First-principles data

At the r2SCAN+U+rVV10 level, KCo2PdBr8 in P-1 shows a nearest neighbours (Co–Br) of 2.34 Å, a nearest neighbours (Pd–Br) of 2.49 Å and a nearest neighbours (K–Br) of 3.62 Å.
At the r2SCAN+U+rVV10 level, K2MnCl5 in I4mm shows a nearest neighbours (Mn–Cl) of 2.30 Å and a nearest neighbours (K–Cl) of 3.31 Å.
According to r2SCAN+rVV10, AgCdCl4 in P2_1/c has a nearest neighbours (Ag–Cl) of 2.47 Å and a nearest neighbours (Cd–Cl) of 2.59 Å.
According to r2SCAN meta-GGA, CuNiPdSe4 in Imma has a nearest neighbours (Cu–Se) of 2.39 Å, a nearest neighbours (Ni–Se) of 2.44 Å and a nearest neighbours (Pd–Se) of 2.51 Å.
According to r2SCAN meta-GGA, Ca3Ce2PaN6 in C2/m has a nearest neighbours (Pa–N) of 2.33 Å, a nearest neighbours (Ce–N) of 2.46 Å and a nearest neighbours (Ca–N) of 2.57 Å.
According to r2SCAN meta-GGA, LaSc4In5 in P4/mmm has a nearest neighbours (Sc–In) of 3.08 Å and a nearest neighbours (La–In) of 3.41 Å.
According to r2SCAN meta-GGA, Ag5Au4Sb in P-1 has a nearest neighbours (Ag–Au) of 2.88 Å, a nearest neighbours (Ag–Ag) of 2.92 Å and a nearest neighbours (Au–Sb) of 2.95 Å.
According to r2SCAN meta-GGA, Pt5InBi in P4/mmm has a nearest neighbours (Pt–Bi) of 2.80 Å, a nearest neighbours (Pt–In) of 2.83 Å and a nearest neighbours (Pt–Pt) of 2.83 Å.